{"formula": "VRhCo4", "sg": "F-43m", "xc": "DFT-PBEsol", "remark": "doubtful", "min. optical phonon freq. at Γ (imag. as negative) [1/cm]": 85.40}
{"formula": "Rb₂AuInBr₄", "sg": "#10", "xc": "DFT (r2SCAN)", "crystallographic density Dx [g/cm³]": 4.253, "mean nearest-neighbour distance [Å]": 2.887, "lattice parameter along the a axis [Å]": 7.592, "lattice parameter b [Å]": 5.118, "unit cell dimension c [Å]": 8.307, "conventional unit-cell parameter β [degrees]": 104.0}
{"formula": "BaBe₂As₂", "sg": "#139", "xc": "DFT-PBEsol", "min. optical phonon freq. at Γ (imag. as negative) [1/cm]": 84.95}
{"formula": "KCaSb", "sg": "#194", "xc": "DFT (r2SCAN)", "hole effective mass (harmonic mean over directions) [m_0]": 0.183}
{"formula": "ZrMoSe₄", "sg": "#187", "xc": "BEEF-vdW", "remark": "without LO-TO splitting", "highest Γ-point phonon frequency [1/cm]": 309}
{"formula": "Sc2SbS", "sg": "P-6m2", "xc": "DFT (LDA)", "min. optical phonon freq. at Γ (imag. as negative) [1/cm]": 168.1}
{"formula": "BaAu₃Si", "sg": "#221", "xc": "DFT-PBEsol", "min. optical phonon freq. at Γ (imag. as negative) [1/cm]": -83.64}
{"formula": "Ca₂CN₂O", "sg": "#166", "xc": "DFT-PBEsol", "hole effective mass (harmonic mean over directions) [m_0]": 0.992, "G_VRH [GPa]": 24.70, "Hill-averaged Young's modulus [GPa]": 67.96, "elastic constant C11 [GPa]": 135.3, "elastic constant C12 [GPa]": 53.54}